Simulation summary

crystal	symmetry	system	functional	remark	result
Sc2PBi	R-3m	neutral P vacancy, 28-atom cell	DFT (PBEsol)	-	N(E) within ~0.4 eV of E$_F$ 0.588 states/eV per atom
In$_4$Sn	C2/m, no. 12	Al-for-Sn substitution, 1/6 substitution	r2SCAN meta-GGA	-	N(E) within ~0.4 eV of E$_F$ 0.417 states/eV per atom
Sc$_2$RuPd	P4/mmm, no. 123	Nb-for-Sc substitution, 1/16 substitution	HSE06 hybrid DFT	-	N(E) within ~0.4 eV of E$_F$ 0.302 states/eV per atom
ordered LaZnSi$_{0.5}$Ge$_{0.5}$	C2/m, no. 12	-	DFT (PBEsol)	-	N(E) within ~0.4 eV of E$_F$ 0.612 states/eV per atom; shear modulus (VRH average) 59.65 GPa; polycrystalline Young's modulus (Hill) 144.1 GPa; highest Gamma-point phonon wavenumber of the calculated cell 333.6 cm^-1; excess enthalpy over a mechanical mixture of P63/mmc LaZnSi and P63/mmc LaZnGe -0.603 meV per atom; Voigt-Reuss-Hill Poisson ratio ν$_{VRH}$ 0.208
D022 TiAl$_3$	-	Pb-for-Al substitution (site 1 of 2), 1/27 substitution	HSE06 hybrid DFT	-	N(E) within ~0.4 eV of E$_F$ 0.330 states/eV per atom
SrLa2Ag	P4mm	-	DFT-LDA	-	N(E) within ~0.4 eV of E$_F$ 1.241 states/eV per atom
ordered Hf$_{0.5}$Ti$_{0.5}$N	P6$_3$/mmc, no. 194	neutral Hf-on-Ti antisite defect, calculated in a cell of 32 atoms	LAK	-	N(E) within ~0.4 eV of E$_F$ 0.103 states/eV per atom
Ge2Si2C	Imm2	Al substituting for Si (site 1 of 4), 1 in 20	HSEsol	-	N(E) within ~0.4 eV of E$_F$ 0.076 states/eV per atom
BaAg$_2$Zn$_2$	Fmmm, no. 69	-	HSE06 hybrid DFT	-	N(E) within ~0.4 eV of E$_F$ 0.412 states/eV per atom
SrPd2Bi	R-3m	neutral Pd interstitial, 32-atom cell	r2SCAN+SOC	-	N(E) within ~0.4 eV of E$_F$ 0.446 states/eV per atom
Ti$_2$Fe$_2$RhPtAl$_2$	P$\bar{4}$m2, no. 115	-	DFT (PBEsol)	-	N(E) within ~0.4 eV of E$_F$ 0.541 states/eV per atom; spin polarisation near the Fermi level 38.65 %; highest spin moment of any atom 0.739 Bohr magnetons
ordered Pb$_2$Zn$_{0.5}$Cd$_{0.5}$SnTe$_4$	I4/mmm, no. 139	-	HSE06 hybrid DFT	doubtful	N(E) within ~0.4 eV of E$_F$ 0.174 states/eV per atom